DFT results

With r2SCAN meta-GGA, we obtain for Co2Pt3PdNi2 [Pmm2] (remark: doubtful: it includes the strain energy of another functional's geometry) a formation energy of -0.08 eV per atom.
With DFT (PBEsol), we obtain for PbNbS₂ [P6₃/mmc] a formation energy of -0.99 eV per atom.
Calculations on NbWCN [Pmm2] with AM05 (remark: doubtful: it includes the strain energy of another functional's geometry) yield a formation energy of -0.71 eV per atom.
With DFT (PBEsol), we obtain for ZrSc₂As₂Se₂ [Pmmm] a formation energy of -1.28 eV per atom.
With DFT (PBEsol), we obtain for PbSnGeSi [P-4m2] ((4+4) SL) a formation energy of 0.22 eV per atom.
With DFT (PBEsol), we obtain for Hg₂CdZnMg₂Te₆ [Pmn2₁] ((2+2) SL) a formation energy of -0.43 eV per atom.
With DFT (PBE), we obtain for MoCrN₂ [P-3m1] (remark: doubtful) a formation energy of -0.44 eV per atom.
Calculations on cubic CsSnCl3 [Pm-3m] with PET-OMat-S (machine-learned potential) yield a formation energy of -1.62 eV per atom.